First-principles data

Ta on the Ga site (Ta_Ga) in zinc-blende gallium antimonide (F-43m) (1×10^20 uncharged defects per cm³, each with 2 unpaired electrons) was studied in r2SCAN + T-matrix and Boltzmann transport (remark: this method missed its lab check; leaves out scattering by the defect's spin or reorientation), where its mean phonon-defect scattering rate τ⁻¹ at a frequency of 0.5 THz equals 0.15 ns⁻¹, its mean phonon-defect scattering rate τ⁻¹ at a frequency of 1 THz equals 4.0 ns⁻¹, its mean phonon-defect scattering rate τ⁻¹ at a frequency of 1.5 THz equals 66 ns⁻¹, its mean phonon-defect scattering rate τ⁻¹ at a frequency of 2 THz equals 40 ns⁻¹ and its mean phonon-defect scattering rate τ⁻¹ at a frequency of 3 THz equals 5.7 ns⁻¹. Within DD-r2SCAN, a Sn–Te defect pair (Sn_Si–Te_Si) in diamond cubic silicon (Fd-3m) (most stable geometry for each charge state) is found to have an E(+/0) - E_VBM of 0.97 eV, a d(E_T − E_V)/dp, +1/0 level of -13 meV/GPa and a linear pressure coefficient of E_CBM − ε(+1/0) of -4 meV/GPa. An O atom (bonded to 4 Zn; 3.51 Å from the defect) at an O vacancy holding one H (charge +1; as H on metal; the missing O was bonded to 3 Zn; nearest metals Zn at 1.7 Å, Zn at 1.8 Å, Zn at 2.7 Å, Zn at 2.9 Å and Zn at 3.2 Å) in In-Zn-O in the amorphous phase (In:Zn at. ratio 1:2) was studied in r2SCAN (remark: such values missed their lab check; a learned potential made the glass), where its ¹⁷O QCC (C_Q) equals 2.27 MHz and its η_Q equals 0.82. Fe dissolved in rhodium aluminide (Pm-3m) (chemical-potential range limited by precipitation of the pure elements or by vacancies forming spontaneously, without other compounds as competing phases) was studied in optB86b-vdW on r2SCAN geometries (remark: the same calculation in r2SCAN missed its lab check; this route is in doubt), where its equilibrium activation energy Q for diffusion via Rh vacancies in the Rh-rich limit, measured from its lowest-energy site equals 6.79 eV and its equilibrium activation energy for diffusion by the Rh vacancy mechanism, relative to its most stable site (Al-rich limit) equals 3.86 eV. Within r2SCAN, antipolar orthorhombic (Pbca) HfO2 with Ho on 6.25% of the cation sites and compensating vacancies on 1.56% of the O sites (stress-free, one quasi-random Hf30Ho2O63 cell) (remark: not checked against measurements) is found to have a smallest of the three pseudocubic lattice parameters of 5.038 Å, a median of the three pseudocubic lattice parameters of 5.084 Å and a longest pseudocubic lattice constant of 5.245 Å. Within ωB97M-V//ωB97X-D3(BJ), the gas-phase dissociative electron attachment e⁻ + TeMePh → TeMe⁻ + Ph (remark: not checked against measurements) is found to have an E_th (thermochemical, 0 K) of 1.02 eV. Within PBEsol on HSE06 geometries, Ir on the Si site (Ir_Si) in alpha-quartz silica (P3221) (charge -1, spin 1, about C2 symmetry, nucleus: Si with 4 O at 1.60 to 1.62 Å, 3.03 Å from the atom with the most spin, mean of 2 alike) (remark: the isotropic part lacks core polarization) is found to have an A_iso(²⁹Si) of 2.92 MHz and an anisotropic part b of the silicon-29 hyperfine interaction (where A∥ = a + 2b) of -0.51 MHz. Within optB88-vdW on rev-vdW-DF2 geometries, an ordered monolayer of the amine C18H39N (R-NH2 → RNH2*, R = octadecyl) on bare GaN(10-10) (2.43 molecules per nm², 2 per cell) (remark: this kind of calculation missed its lab check; such changes were mostly too negative; protons moved, so the layer isn't quite the equation's product) is found to have a WF shift vs. uncoated substrate (flat-band vacuum-level step) of -0.53 eV. Within r2SCAN+rVV10, the reaction (O)2AlEt* + H2O → (O)2Al(OH)* + C2H6 (co-reactant's ligand exchange; following O-H* + AlEt3 → O-AlEt2* + C2H6 and then O-H* + O-AlEt2* → (O)2AlEt* + C2H6; the grafted Al is bonded to two O and one OH of the surface) on hydroxyl-covered α-Al2O3(0001) surface bearing 15.3 bridging OH groups nm⁻² (1.37 nm² slab cell) (remark: this method missed its lab check on barriers) is found to have a ΔE‡ (from the adsorbed state) of 1.04 eV, a relative energy of the transition state (zero = separated reactants) of 0.37 eV and a ΔE‡_rev (adsorbed products) of 2.21 eV. Within RPBE, a Si dangling bond (backed by three Si, a centre of the Pb family) near the interface of SiO2/Si0.75Ge0.25(110) strained to Si (0.9 Å into the Si0.75Ge0.25 from interface 1, total charge 0, reaction: Si-H + HF → Si-F + H2) (remark: one path at one site in one model; not checked against measurements) is found to have an E_a,fwd of 1.57 eV, a reverse activation energy of 2.04 eV and a ΔE = E_final − E_initial of -0.47 eV. An In atom (bonded to 5 O; 3.22 Å from the defect) at an O vacancy holding two H (charge +2; as one H on metal and a hydroxyl; the missing O was bonded to 3 In and 1 Zn; nearest metals In at 2.1 Å, In at 2.1 Å, In at 2.6 Å, Zn at 2.9 Å and In at 3.2 Å) in amorphous In-Zn oxide (In:Zn = 2:1) was studied in r2SCAN (remark: such values missed their lab check, which had only other elements; a learned potential made the glass; the sign means little, as η is near 1), where its ¹¹⁵In NMR quadrupolar coupling parameter C_Q equals 157 MHz and its η_Q equals 0.95. An O atom (bonded to 3 Ga; 2.77 Å from the defect) at an O vacancy (charge +2; the missing O was bonded to 3 Ga; nearest metals Ga at 1.6 Å, Ga at 2.0 Å, Ga at 2.1 Å, Ga at 3.6 Å and Ga at 3.6 Å) in Ga2O3 (amorphous) was studied in HSE06 on r2SCAN geometries (remark: such values missed their lab check; a learned potential made the glass; includes a lasting rearrangement of the glass), where its ¹⁷O QCC (C_Q) equals 5.63 MHz. Within ωB97M-V/C-PCM//B3LYP-D4, HF-mediated aqueous cleavage of the Si-O bond of SiF-O at one corner of the Si6O9 triangular-prism cluster, on its lateral edge, with H at the remaining corners (SiO2 model) (extra explicit waters: 3, etchant: 1 M, mechanism: associative) (remark: this method missed its lab check; the change with temperature is unreliable) is found to have a per-bond log10 TST rate (rate in s⁻¹) for 1 M etchant at T = 80 °C of 1.6. A F–Ti defect pair (F_O–Ti_Hf) in monoclinic hafnium oxide (P21/c) (charge -1, spin 1, on the O site with 3 Hf at a mean 2.08 Å, about C1 symmetry, nucleus: Hf with 7 O at 2.06 to 2.25 Å, 4.0 Å from the atom with the most spin) was studied in r2SCAN on HSE06 geometries (remark: hardly checked against measurements for such a metal; the isotropic part lacks core polarization), where its ¹⁷⁷Hf Fermi contact hyperfine interaction equals 2.74 MHz and its dipolar ¹⁷⁷Hf hyperfine coupling constant T (A∥ = a_iso + 2T) equals 0.22 MHz. interstitial sulfur just below the silicon-terminated (110) surface of Mo3Si (1.5 S atoms/nm², lowest-energy site within 2.15 Å below the surface) was studied in rev-vdW-DF2 (remark: a host atom moved far off its site; metastable, as a structure with a displaced host atom lies lower), where its height of S relative to the top atomic plane of the clean surface equals -1.14 Å, its distance from the sulfur atom to its nearest molybdenum neighbor equals 2.20 Å, its distance from the sulfur atom to its nearest silicon neighbor equals 2.39 Å and its QTAIM charge of S equals -1.05 e. Within r2SCAN, an O-vacancy–H complex near the interface of Hf0.5Zr0.5O2 on SiO2 on Si(001) (depth 0.1 Å in the amorphous Hf0.5Zr0.5O2, from interface 2 (the first interface between SiO2 and Hf0.5Zr0.5O2)) (remark: one site in one model; not checked against measurements) is found to have a binding energy referenced to a single H atom in vacuum (n-type limit with E_F at the Si CBM, positive for exothermic binding) of 2.31 eV. a single silver adatom on gold (111) subjected to 3% in-plane biaxial compression was studied in r2SCAN+rVV10, where its d_min(adatom–Au) at the saddle point of the lowest-energy hopping path equals 2.67 Å, its transition-state height above the clean surface's topmost atom, for the lowest-barrier hop equals 2.10 Å, its Bader partial charge at the lowest-barrier hop's transition state equals 0.29 e and its magnitude of the Hirshfeld atomic spin population N↑ − N↓ of the adatom at the easiest hop's saddle point equals 0.00 μ_B. the reactant complex of the gas-phase reaction Hf(MeCp)2(CH3)2 + SiF(OH)(OSiH3)2 → Hf(OSiF(OSiH3)2)(MeCp)(CH3)2 + MeCpH (singlet; second reactant: a molecular model of a silanol beside a fluoride; surface modeled: silica; MeCpH: 1-methylcyclopentadiene) was studied in PW6B95-D3(BJ)//ωB97X-D3(BJ) (remark: not checked against measurements), where its H − H(separated reactants) at 298 K equals -35.5 kJ mol⁻¹. Within transition-state theory on PBEsol, one Nb adatom at the triangular-microfaceted B step of the Ru(0001) surface (remark: the same calculation in r2SCAN+rVV10 missed its lab check on barriers) is found to have a terrace hopping rate per path at 25 °C of 8800 s⁻¹, a terrace hopping rate per path at 100 °C of 460000 s⁻¹, a terrace hopping rate per path at 250 °C of 4.1e+07 s⁻¹ and a terrace hopping rate per path at 400 °C of 5e+08 s⁻¹. an As vacancy near the interface of pseudomorphic In0.5Al0.5As on In0.5Ga0.5As(001) (3.7 Å into the In0.5Ga0.5As from interface 1, at a site bonded to 2 Ga + 2 In, Fermi level at the VBM of In0.5Ga0.5As, against grey As) was studied in HSE06 (remark: one site in one model; not converged with the cell's size; not checked against measurements), where its E_form(q = -1) equals 3.58 eV. HCl-covered Cu2O(111) (14.5 HCl/nm², initially bare) (lateral cell area of 1.24 nm²) was studied in r2SCAN+rVV10 (remark: a rebuilt layer, which a real surface needn't reach), where its mean Bader charge of added Cl bonded to 2 Cu equals -0.62 e and its average Cl–Cu distance for added Cl with 2 bonded Cu neighbours equals 2.260 Å. Within HSE06, a S–Si defect pair (S_C–Si_C) in diamond (carbon) (charge -1, spin 1/2, about Cs symmetry, nucleus: C with 4 C at 1.53 to 1.59 Å, 4.55 Å from the atom with the most spin) is found to have a ¹³C hyperfine tensor eigenvalue with the smallest absolute value of 53.8 MHz, an intermediate-magnitude principal value of the ¹³C hyperfine tensor of 54.5 MHz, a ¹³C hyperfine tensor eigenvalue with the largest absolute value of 55.0 MHz and a core polarisation term of the ¹³C isotropic HFCC of 1.37 MHz. Within r2SCAN+rVV10//rev-vdW-DF2, the surface step Mo(CO)6* → Mo(CO)5* + CO* on Si-terminated tetragonal MoSi2(112) with a preadsorbed CH3 coverage of 4.8 nm⁻² (simulation cell of 1.65 nm² in the surface plane) (remark: the same calculation in rev-vdW-DF2 missed its lab check on clean surfaces' barriers; the surface itself rearranges; the layer rearranges into a higher form than its reference, and a lower one may exist; it binds differently on the clean surface) is found to have a change in transition-state energy from the clean surface, with both energies relative to the gas of 2.47 eV. An O atom (bonded to 2 In and 2 Ga at 1.88 to 2.32 Å) in In-Ga-O in the amorphous phase (In:Ga at. ratio 1:5) (no defects, quench #8) was studied in r2SCAN (remark: such values missed their lab check; a learned potential made the glass), where its ¹⁷O QCC (C_Q) equals 1.86 MHz and its η_Q equals 0.79.